DFT results

When tetragonal B8LaPa (space group P42/mnm) is calculated with DFT (PBEsol), the net moment is 0.00 μB/atom.